Mg4Pt2InAl (P-6m2), (11-20) surface, 4.5 Å film; HSEsol; work function Φ 3.87 eV
BaSr2Mg2In2 (R-3m), (11-20) surface, 7.8 Å film; r2SCAN meta-GGA; work function Φ 2.98 eV
Ti₃Ge (No. 63), (001) facet, film 9.1 angstroms in thickness; MVS; work function Φ 4.23 eV
Ni₂Sn₃, film with its surfaces parallel to the (0001) planes, t ≈ 12 Å, outermost Sn atoms replaced with Al; r2SCAN meta-GGA; work function Φ 4.51 eV